Simulation summary

[r²SCAN+rVV10] Ac2Th2O7 (space group Fd-3m), (110) surface (remark: may be polar): surface energy = 1.33 J m-2
[r2SCAN] YNbRu2 (space group Fm-3m): formation enthalpy = -0.31 eV atom⁻¹
[HSE06] Sr15Ti16SnO48 (space group No. 42), without spin polarization: mean atomic volume = 11.9 Å3/atom
[RPBE] Tl13Sb5O2 (space group No. 13), (010) facet (remark: relaxed again to a b axis 20% longer than its try's): energy of hydrogen adsorption with the revised Perdew–Burke–Ernzerhof (RPBE) functional = 0.42 eV, OH adsorption energy (RPBE) = 0.45 eV, ΔE(*H) − ΔE(*OH) (GGA-RPBE) = -0.04 eV
[r²SCAN+U] SrV10O15 (space group No. 64) (remark: the magnetic order is undecided): largest atom-resolved magnetic moment = 1.73 Bohr magnetons, μ_0M = 0.00 T, E(lowest non-FM order) − E(FM) = -58 meV per magnetic atom
[HSE06] BeGaPSe (space group No. 31): calculated E_g^dir = 2.32 eV, ρ = 4.16 g/cm^3
[HSE06+D3] BaTiSb2 (space group I-42d): calculated E_g^dir = 0.34 eV, ρ = 5.47 g/cm^3, E_hull (compound itself excluded from the hull) = 441 meV/atom
[the study of a defect (r²SCAN, against HSE06's band edges)] HgInAlTe4 (space group I-4), interstitial H: energy of formation of the defect with the Fermi energy at the gap centre, in the growth limit that favours it = 1.52 eV
[HSE06] Sr2BiTaO6 (space group No. 14): calculated E_g^dir = 3.61 eV, calculated band gap including spin-orbit coupling = 2.84 eV, ρ = 7.50 g/cm^3, E_hull (compound itself excluded from the hull) = 40 meV/atom
[r2SCAN] Tl4Ba3V2O8TeBr2 (space group No. 164): mean atomic volume = 23.9 Å3/atom
[HSE06] ScNbGa (space group No. 129): calculated band gap = 0.00 eV
[r²SCAN+rVV10] La2CuInSe5 (space group Cmc21): ρ = 6.53 g/cm^3, energy of cohesion = 4.69 eV atom⁻¹, total DOS at the Fermi energy = 0.039 per eV per atom
[r2SCAN] LaBN2 (space group No. 167): formation enthalpy = -1.55 eV atom⁻¹
[r²SCAN+rVV10] OsIr2 (space group No. 71), (010) facet: WF = 5.02 eV
[r2SCAN] Pt3In (space group I4/mmm), no spin: bulk modulus K = 212 GPa
[r²SCAN+rVV10] SmI3 (space group Cmcm): mean atomic volume = 37.1 Å3/atom